Ba2Se3 [Cmc2_1] by r2SCAN+rVV10 -> averaged Ba self-IFC 65 N/m, averaged Se self-IFC 71 N/m
Ca2As [I4/mmm] by r2SCAN+rVV10 -> averaged Ca self-IFC 67 N/m, averaged As self-IFC 69 N/m
Mo2ScCsO8 [P-3m1] by r²SCAN -> averaged Cs self-IFC 28 N/m, averaged Sc self-IFC 235 N/m, averaged Mo self-IFC 996 N/m, averaged O self-IFC 259 N/m
Sn2Ir [Fm-3m] by r²SCAN -> averaged Ir self-IFC 135 N/m, averaged Sn self-IFC 129 N/m
BaAsS3 [P21/c] by r2SCAN+rVV10 -> averaged Ba self-IFC 63 N/m, averaged As self-IFC 327 N/m, averaged S self-IFC 119 N/m
Cr3O4 [I41/amd] by r2SCAN+U -> averaged Cr self-IFC 287 N/m, averaged O self-IFC 226 N/m
monoclinic GeAs [C2/m] by r2SCAN+rVV10 -> averaged Ge self-IFC 189 N/m, averaged As self-IFC 148 N/m
W3MoSe2S6 [P3m1] by r2SCAN+rVV10 -> averaged W self-IFC 424 N/m, averaged Mo self-IFC 405 N/m, averaged Se self-IFC 221 N/m, averaged S self-IFC 216 N/m